## Bi2CoTe5 (P1)
r²SCAN+rVV10 results
ΔEf: -0.20 eV per atom

## RbFeSiO4 (No. 159)
r²SCAN+U results
compression modulus: 55 GPa

## LiCrTaS3 (No. 8)
r²SCAN+rVV10 results
remark: the magnetic order is undecided
net magnetic moment μ: 0.00 Bohr magnetons per atom

## TiW2Ni (P21/m)
r2SCAN results
calculated density: 13.51 g/cm3
formation energy with respect to competing phases: 17 meV per atom
crystal binding energy relative to isolated atoms: 6.52 eV per atom
DOS at the Fermi level: 0.47 per eV per atom

## Co2BPSe6 (No. 2)
r²SCAN+rVV10 results
average volume per atom: 18.9 A^3/atom

## LaCu2O4 (No. 15)
r²SCAN+U results
stabilisation energy of spiral magnetic order with respect to the lowest-energy collinear order: 0.0 meV per magnetic atom
proportion of the spin-twist energy penalty cancelled by competing interactions: 25 %
canting angle from collinear alignment of the spin spiral's closest spins that rotate relative to each other: 0.00 °
magnitude of the spin-spiral wave vector q: 0 ° per nm

## Ni2H(OH) (P-3m1)
r²SCAN+rVV10 results
net magnetic moment μ: 0.00 Bohr magnetons per atom

## copper(I) sulfide (No. 96)
r²SCAN+rVV10 results
calculated Eg: 0.91 eV
experiment: Cu2S (P21/c): band gap 1.2 eV (p-type)

## Ru3Se5F2 (P21)
r²SCAN+rVV10 results
ΔEf: -0.86 eV per atom

## CaFeZnAs2 (No. 129), double counting: fixed, bands: r2scan, kelvin: 600
r²SCAN+DMFT at 600 K with a fixed double counting, paramagnetic results
band gap of the paramagnetic state from DMFT: 0.0 eV
largest dynamically screened local magnetic moment along a single axis in the paramagnetic phase (DMFT): 1.09 Bohr magnetons
maximum instantaneous local moment along a single axis (DMFT): 2.11 Bohr magnetons

## Cu2HgRuSe4 (P2/m)
r²SCAN+rVV10 results
calculated density: 8.18 g/cm3
formation energy with respect to competing phases: 157 meV per atom
crystal binding energy relative to isolated atoms: 3.48 eV per atom
DOS at the Fermi level: 0.26 per eV per atom

## Mn3RuGaSb5 (No. 160)
r²SCAN+rVV10 results
remark: the magnetic order is undecided
maximum local moment m_max: 4.16 Bohr magnetons
saturation magnetic polarisation Js: 0.00 T
abs(P(EF)): 0.00 %
energy by which FM order is favored over the best competing order: -19 meV per magnetic atom

## LiLaV2O6 (No. 65), (100) surface plane
r2SCAN results
surface formation energy: 1.08 J m-2

## W26S53 (No. 8)
r²SCAN+D4 results
G-modulus: 32 GPa
Young modulus: 79 GPa

## SrCdI4 (No. 63), (111) surface plane
r2SCAN results
surface formation energy: 0.13 J m-2

## iron phosphate (No. 2)
r²SCAN+U results
formation energy with respect to competing phases: 241 meV per atom

## C3HBN (P-3m1)
r²SCAN+rVV10 results
average volume per atom: 7.0 A^3/atom

## Ba2AgAu6 (C2)
r2SCAN results
ΔEf: -0.57 eV per atom

## ZrFeAl4 (P4/mmm), no spin
r2SCAN results
calculated density: 4.63 g/cm3
crystal binding energy relative to isolated atoms: 4.51 eV per atom
DOS at the Fermi level: 0.313 per eV per atom

## SrCoN (No. 57)
PBEsol results
average volume per atom: 17.0 A^3/atom

## Ti2Nb7S14 (No. 63)
r2SCAN results
average volume per atom: 18.3 A^3/atom

## CoMnO3(OH) (No. 7)
HSE06 results
calculated Eg: 2.70 eV

## KZnSb (P63/mmc)
G0W0@r²SCAN (with r²SCAN's spin-orbit coupling added) results
calculated minimum direct band gap (G0W0+SOC): 1.30 eV
smallest vertical gap minus band gap by single-shot GW including spin-orbit effects: 0.00 eV

## WCoBe (Cmcm)
r2SCAN results
G-modulus: 134.6 GPa
Young modulus: 340 GPa